Compound	Symmetry	System	Functional	Result
FeB-type hafnium monosilicide	Pnma	(100) slab, thickness t = 6.9 Å	rVV10	density of states within about 0.2 eV of the Fermi level 0.562 states/eV per atom
PtSn4	Ccce	(110) slab, thickness t = 11.2 Å	DFT-PBE	density of states within about 0.2 eV of the Fermi level 0.438 states/eV per atom
hcp Ni	P63/mmc	(0001) surface, 18.4 Å film	DFT-PBE	density of states within about 0.2 eV of the Fermi level 2.081 states/eV per atom; spin polarisation near the Fermi level -83.43 %; largest spin moment on one atom 0.652 μB
MoGeSi	P21/m	(010) slab, thickness t = 5.1 Å	DFT-PBEsol	density of states within about 0.2 eV of the Fermi level 0.591 states/eV per atom
Ti2Ni2GeSi	Pmn21	(100) surface, 5.5 Å film	DFT (LDA)	density of states within about 0.2 eV of the Fermi level 1.240 states/eV per atom
ε-dititanium nitride	-	(001) slab, thickness t = 4.6 Å	DFT (r2SCAN)	density of states within about 0.2 eV of the Fermi level 0.993 states/eV per atom
TiIrSi2	Pmn21	(100) slab, thickness t = 5.9 Å	DFT (r2SCAN)	density of states within about 0.2 eV of the Fermi level 0.574 states/eV per atom
HfZrN	Pmn21	(100) slab, thickness t = 4.9 Å	DFT-PBEsol	density of states within about 0.2 eV of the Fermi level 0.921 states/eV per atom